Calculated properties

With SCAN+rVV10, we obtain for Mg2HfAl [P4/mmm] (on the lattice of Mg2HfIn) a density of states within about 0.2 eV of the Fermi level of 0.431 states/eV per atom and a mean Fermi velocity of 5.410 10⁵ m/s.
Calculations on Ta$_7$V [R-3m, rhombohedral] with r²SCAN yield a density of states within about 0.2 eV of the Fermi level of 1.378 states/eV per atom.
Calculations on Mg4Sn3 [Immm] (at 1 GPa) with HSE yield a density of states within about 0.2 eV of the Fermi level of 0.315 states/eV per atom.
With WC, we obtain for In [I4/mmm] a density of states within about 0.2 eV of the Fermi level of 0.440 states/eV per atom and a mean Fermi velocity of 14.96 10⁵ m/s.
Calculations on Ag$_7$Cu [C2/m, monoclinic] with HISS yield a density of states within about 0.2 eV of the Fermi level of 0.208 states/eV per atom.
Calculations on WSb$_2$ [I4/mcm, tetragonal] with rev-vdW-DF2 yield a density of states within about 0.2 eV of the Fermi level of 0.738 states/eV per atom.
With HSE, we obtain for MnNi3S4 [P-43m] (on the lattice of ZnNi3S4) a density of states within about 0.2 eV of the Fermi level of 0.326 states/eV per atom.
Calculations on PtTe [P6$_3$/mmc, hexagonal] (using the MgTe cell parameters) with SCAN yield a density of states within about 0.2 eV of the Fermi level of 0.671 states/eV per atom and a mean Fermi velocity of 5.711 10⁵ m/s.
Calculations on TiSe [P63/mmc] (on the lattice of TiPo) with BEEF-vdW yield a density of states within about 0.2 eV of the Fermi level of 1.313 states/eV per atom and a mean Fermi velocity of 1.655 10⁵ m/s.
Calculations on Zr$_2$Ru$_6$C [Fm-3m, cubic] with mBEEF yield a density of states within about 0.2 eV of the Fermi level of 0.717 states/eV per atom.
With r²SCAN, we obtain for BaLaFe2O5 [P4/mmm] (no spin) a density of states within about 0.2 eV of the Fermi level of 1.189 states/eV per atom.
Calculations on Ru$_3$IrGa$_4$ [R-3m, rhombohedral] with r²SCAN yield a density of states within about 0.2 eV of the Fermi level of 0.647 states/eV per atom.
With optB86b-vdW, we obtain for V5Mo3 [P4/mmm] (+2.4% uniaxial strain along [001]) a density of states within about 0.2 eV of the Fermi level of 1.047 states/eV per atom.
With rev-vdW-DF2, we obtain for TiSn$_2$S$_2$Te$_2$Se$_2$ [C2/m, monoclinic] ((100) in-plane biaxial strain of -2%) a density of states within about 0.2 eV of the Fermi level of 0.382 states/eV per atom, an energy relative to the unstrained cell of 4.263 meV/atom and a mean in-plane stress, positive in tension of -1.310 GPa.
Calculations on A15 Ti$_3$Ir with HSE yield a density of states within about 0.2 eV of the Fermi level of 0.834 states/eV per atom.
Calculations on Ca$_3$IrO$_6$ [Fm-3m, cubic] with DFT-LDA yield a density of states within about 0.2 eV of the Fermi level of 0.654 states/eV per atom and a largest spin moment on one atom of 0.000 μB.
Calculations on Ti3Se4 [C2/m] with GGA-PBEsol yield a density of states within about 0.2 eV of the Fermi level of 0.843 states/eV per atom and a spin polarisation near the Fermi level of 7.81 %.
Calculations on GePb$_2$C$_2$Sn [I-4m2, tetragonal] with HSE yield a density of states within about 0.2 eV of the Fermi level of 0.353 states/eV per atom.
Calculations on AuPd2CoSn2 [P3m1] with DFT-LDA yield a density of states within about 0.2 eV of the Fermi level of 0.617 states/eV per atom.
Calculations on VSnS$_2$Se$_2$ [P-3m1, trigonal] with r2SCAN+rVV10 yield a density of states within about 0.2 eV of the Fermi level of 0.279 states/eV per atom, a spin polarisation near the Fermi level of 85.11 % and a largest spin moment on one atom of 1.384 μB.
Calculations on Co$_2$Hf$_3$Ge$_4$ [C2/m, monoclinic] with DFT-LDA yield a density of states within about 0.2 eV of the Fermi level of 0.596 states/eV per atom.
With GGA-PBEsol, we obtain for InCu$_2$Sb [P4/mmm, tetragonal] a density of states within about 0.2 eV of the Fermi level of 0.444 states/eV per atom and a mean Fermi velocity of 9.646 10⁵ m/s.
Calculations on CoAg [P4/nmm, tetragonal] with WC yield a density of states within about 0.2 eV of the Fermi level of 0.708 states/eV per atom, a mean Fermi velocity of 3.661 10⁵ m/s, a spin polarisation near the Fermi level of -58.87 % and a largest spin moment on one atom of 1.686 μB.
With HSE, we obtain for NiPd5C2 [C2] a density of states within about 0.2 eV of the Fermi level of 0.288 states/eV per atom.